First-principles data

With DFT-r2SCAN, we obtain for orthorhombic Ca2Pd2Ga (Immm) a ratio of absorption cross-section to particle volume for a small sphere suspended in water at wavelengths of 400 to 700 nm of 31 μm²/μm³ and a ratio of absorption cross-section to particle volume for a small sphere suspended in water at wavelengths of 700 to 1350 nm of 6.6 μm²/μm³. Calculations on tetragonal BaPd8As4 (I4/m) with DFT-r2SCAN yield a ratio of absorption cross-section to particle volume for a small sphere suspended in water at wavelengths of 400 to 700 nm of 25 μm²/μm³ and a ratio of absorption cross-section to particle volume for a small sphere suspended in water at wavelengths of 700 to 1350 nm of 5.2 μm²/μm³. With DFT-r2SCAN, we obtain for orthorhombic ZrTi2Ir2In3 (Amm2) a ratio of absorption cross-section to particle volume for a small sphere suspended in water at wavelengths of 400 to 700 nm of 12 μm²/μm³ and a ratio of absorption cross-section to particle volume for a small sphere suspended in water at wavelengths of 700 to 1350 nm of 3.3 μm²/μm³. Calculations on cubic MgTiRhZn (F-43m) with DFT-r2SCAN yield a ratio of absorption cross-section to particle volume for a small sphere suspended in water at wavelengths of 400 to 700 nm of 16 μm²/μm³ and a ratio of absorption cross-section to particle volume for a small sphere suspended in water at wavelengths of 700 to 1350 nm of 4.4 μm²/μm³.